First-principles data

Crystal & System & Theory & Remark & Result \\
\hline
Ga dangling bond back-bonded to three N atoms near the Al$_{2}$O$_{3}$/Al$_{0.25}$Ga$_{0.75}$N(0001) interface & 0.8 Å into the Al$_{0.25}$Ga$_{0.75}$N from its (0001) gallium-face interface with Al$_{2}$O$_{3}$ (interface 1) & TASK & one site in one model; shallow levels aren't counted & stable charge with the Fermi level at the VBM of Al0.25Ga0.75N 1 e; stable charge with the Fermi level at the CBM of Al0.25Ga0.75N -1 e \\
Si(001) surface with a 2×1 surface unit cell and H termination & reaction H* + H* → H2(g) (recombinative desorption; both atoms leave one Si atom) with both atoms from the first of two neighbouring top atoms that aren't dimerised (SiH-H and GeH-H), 2.36 nm² surface cell & transition-state theory on HSE06-D3(BJ)//r2SCAN+rVV10 & r2SCAN+rVV10 missed its lab check on barriers & log10 of the rate constant of crossing the barrier in s⁻¹ (400 °C) -0.7; log10 of the rate constant of crossing the barrier in s⁻¹ (600 °C) 2.6; log10 of the rate constant of crossing the barrier in s⁻¹ (800 °C) 4.6; log10 of the rate constant of crossing the barrier in s⁻¹ (1000 °C) 6.1 \\
wurtzite AlN with Ca on 12.5% of the cation sites and Si on 12.5% of the cation sites & stress-free, one quasi-random Al36Ca6Si6N48 cell & r2SCAN+rVV10 & - & mean Bader charge of Al 2.49 e; mean Bader charge of Si 3.13 e; mean Bader charge of Ca 1.42 e; mean Bader charge of N -2.44 e \\
alpha-alumina & Na$_{\mathrm{i}}$, +1 charge state, 1 × 10²⁰ defects per cm³, excluding scattering by free carriers, isotropic average & PBEsol (partly with r2SCAN force constants) + T-matrix and Boltzmann transport & the same calculation in r2SCAN missed its lab check on dopants that give free carriers; the defect's scattering is probably a little low & reduction of the lattice thermal conductivity at 300 K 14 %; added thermal resistivity at 300 K 4.3 m K/kW \\
the reaction CH4* → CH3* + H* on Ir(111) precovered with 7.8 CH3 per nm² & 1.03 nm² cell & rev-vdW-DF2 & not checked against measurements & reaction energy (each species adsorbed separately) 1.11 eV \\
SiO$_{2}$(101) surface (α-cristobalite) bearing 4.9 OH/nm² as single silanols & reaction O-Ru(C5H5)* + N2H4 → O-Ru(NHNH2)* + CpH (co-reactant's ligand exchange; following O-H* + RuCp2 → O-Ru(C5H5)* + CpH; the grafted Ru is bonded to one O and one OH of the surface), 1.63 nm² surface cell & HSE06-D3(BJ)//r2SCAN+rVV10 & not checked against measurements & adsorption energy before reaction (negative if bound) -1.56 eV; reaction energy (from the separated reactants to the separated products) 2.45 eV; reaction energy (from the separated reactants to the separated products, at the best site found) 1.61 eV; reaction energy (from the separated reactants to the adsorbed products, before desorption) -0.06 eV; desorption energy of the gaseous product 2.51 eV \\
the gas-phase dissociative ionization e⁻ + Ga(NEt2) → Ga⁺ + NEt2 + 2 e⁻ & - & CCSD(T)//ωB97X-D3(BJ) & not checked against measurements & thermochemical threshold energy at 0 K 9.15 eV \\
*CH$_{3}$CHCH$_{2}$ → *CH$_{2}$CHCH$_{2}$ + *H over Ni(111) & - & r2SCAN+rVV10//rev-vdW-DF2 & the same calculation in rev-vdW-DF2 missed its lab check & activation barrier from the adsorbed reactant 0.58 eV; energy of the transition state relative to the gas-phase reactant -0.73 eV \\
adsorbed Au atom (Au_ad) on free-standing monolayer 1T-SnS$_{2}$ & - & r2SCAN+rVV10 + SOC & depends on the cell's size; such values missed their lab check & transition level above valence band (0/-1) 2.06 eV; transition level below conduction band (0/-1) -0.10 eV; transition level relative to the vacuum level (0/-1) -5.05 eV \\
gaseous SiCl3(OCH2CF3) & name: trichloro(2,2,2-trifluoroethoxy)silane & ωB97M-V without VV10//ωB97X-D3(BJ) & not checked against measurements & mean static electronic polarizability 13.9 Å³ \\
a-InGaZnO (In:Ga:Zn = 1:1:2) & Ga atom (bonded to 4 O; 3.20 Å from the defect) at interstitial H (charge -1; as a hydroxyl; nearest metals Zn at 2.4 Å, Ga at 2.6 Å, Ga at 2.7 Å, Zn at 3.0 Å and Ga at 3.0 Å) & LAK on r2SCAN geometries & such values missed their lab check; a learned potential made the glass; metals trap two of the electrons, and in HSE06 such forms are almost never as stable as charge +1 & quadrupole coupling C_Q of ⁷¹Ga 14.3 MHz \\
amorphous ternary oxide containing indium and zinc in a mole ratio of 1 to 1 & O atom (bonded to 2 In and 2 Zn; to 2 In and 1 Zn without the defect; 2.11 Å from the defect) at an O vacancy holding one H (charge -1; as H on metal; the missing O was bonded to 2 In and 1 Zn; nearest metals In at 1.9 Å, Zn at 2.1 Å, In at 2.2 Å, In at 3.2 Å and Zn at 3.6 Å) & r²SCAN & such values missed their lab check; a learned potential made the glass; the structure isn't a minimum in HSE06; it may ionize in a larger cell; metals trap two of the electrons, and in HSE06 such forms are almost never as stable as charge +1 & quadrupole coupling C_Q of ¹⁷O -1.74 MHz; field-gradient asymmetry η 0.58 \\
unimolecular gas-phase decomposition of ZrCl(NH$_{2}$)$_{2}$ to ZrCl(NH$_{2}$) + NH$_{2}$ & - & B2GP-PLYP-D3(BJ)//ωB97X-D3(BJ) & not checked against measurements; a ground state's spin is unsure & bond dissociation energy at 0 K 4.59 eV \\
gaseous SiH2(CO)⁻ & doublet, anion of: carbonyldihydridosilicon & ωB97X-D3(BJ) & - & Hirshfeld charge on the Si atom -0.27 e; Hirshfeld charge on each H atom -0.14 e; Hirshfeld charge on the carbonyl ligand -0.44 e; Hirshfeld spin population on the Si atom 0.18; lowest Hirshfeld spin population on one H atom 0.00; highest Hirshfeld spin population on one H atom 0.02 \\
4H polytype of SiC (P6₃mc) with aluminum substituted for 2.78% of its silicon atoms (1.3×10²¹ dopants per cm³) & neutral dopants periodically arranged on hexagonal sites (4 C neighbors, symmetry 3m), undoped lattice constants from r2SCAN, SOC omitted & r²SCAN & not checked against measurements; another form is close in energy, and other methods may prefer it & shift of the valence band edge on doping (aligned at the host's cores) 0.105 eV; spectral weight kept by the valence band edge 89 %; share of the valence band edge on Al 2.4 %; shift of the conduction band edge on doping (aligned at the host's cores) 0.069 eV; spectral weight kept by the conduction band edge 99 %; share of the conduction band edge on Al 0.8 % \\
Sc-substituted polar orthorhombic HfO$_{2}$ with Sc on 6.25% of cation sites and 1.56% of the O sites vacant to compensate it & (111) film with ε$_{xx}$ = ε$_{yy}$ = 0% in the film plane, one quasirandom Hf$_{30}$Sc$_{2}$O$_{63}$ supercell, monodomain, index 1 for the long axis, index 3 for the polarization direction relative to fluorite & GGA-PBEsol & not checked against measurements & elastic constant C11 379 GPa; elastic constant C22 386 GPa; elastic constant C33 388 GPa; elastic constant C23 130 GPa; elastic constant C13 117 GPa; elastic constant C12 150 GPa \\